compound, case, method, result
first saddle point on the pathway for aqueous-phase Si–N cleavage by H3PO4 in a SiF3–NHSiH3 cluster representing silicon nitride, "6 further explicit waters, etchant at 1 mol/L, associative path; at this point: Si-O forms", B3LYP-D4/C-PCM, distance between the central Si and the leaving N 1.680 Å; magnitude of the imaginary wavenumber 92 cm^-1; silicon–oxygen separation along the forming bond 2.345 Å; attack angle relative to the bond to the leaving group 85 °
fourth intermediate in the aqueous cleavage of the Si-N bond of Si(NH2)(OH)2-NHSiH3 (a cluster model of silicon nitride) by water (helped by NH3), "3 further explicit waters, etchant at 1 mol/L, associative path; at this point: adduct", B3LYP-D4/C-PCM, distance between the central Si and the leaving N 2.124 Å
"intermediate 2 of the F⁻-induced Si-N bond cleavage of SiF3-NHBH2, a cluster model of SiBN, in water", "3 further explicit waters, etchant at 1 mol/L, associative path; at this point: adduct", B3LYP-D4/C-PCM, "distance between the central Si and the leaving N 1.803 Å; internuclear separation R(Si–O) of the new bond 1.976 Å; ∠(new bond, bond to LG) 179 °"
sixth transition state in the aqueous cleavage of the Si-N bond of Si(NH2)2(OH)-N(SiH3)2 (a cluster model of silicon nitride) by two HF, "3 further explicit waters, etchant at 1 mol/L, its parts already together, associative path; at this point: Si-N breaks", B3LYP-D4/C-PCM, distance between the central Si and the leaving N 2.656 Å; magnitude of the imaginary wavenumber 68 cm^-1
the second transition state in the aqueous cleavage of the Si-N bond of Si(NH2)(OH)2-NHSiH3 (a cluster model of silicon nitride) by water (helped by NH3), "3 further explicit waters, etchant at 1 mol/L, associative path; at this point: H transfer", B3LYP-D4/C-PCM, distance between the central Si and the leaving N 1.746 Å; magnitude of the imaginary wavenumber 543 cm^-1
second intermediate in the aqueous cleavage of the Si-N bond of Si(OH)3-NHSi(NH2)3 (a cluster model of silicon nitride) by F⁻, "3 further explicit waters, etchant at 1 mol/L, associative path; at this point: adduct", B3LYP-D4/C-PCM, "distance between the central Si and the leaving N 2.069 Å; internuclear separation R(Si–F) of the new bond 1.742 Å; ∠(new bond, bond to LG) 171 °"
the third intermediate in the aqueous cleavage of the Si-N bond of Si(NHSiH3)F2-NHSiH3 (a cluster model of silicon nitride) by two HF, "3 further explicit waters, etchant at 1 mol/L, its parts already together, associative path; at this point: adduct", B3LYP-D4/C-PCM, distance between the central Si and the leaving N 1.821 Å
fourth intermediate in the aqueous cleavage of the Si-N bond of Si(NH2)2(OH)-NHSiH3 (a cluster model of silicon nitride) by HF, "2 further explicit waters, etchant at 1 mol/L, associative path; at this point: adduct", B3LYP-D4/C-PCM, "distance between the central Si and the leaving N 1.785 Å; internuclear separation R(Si–F) of the new bond 1.747 Å; ∠(new bond, bond to LG) 180 °"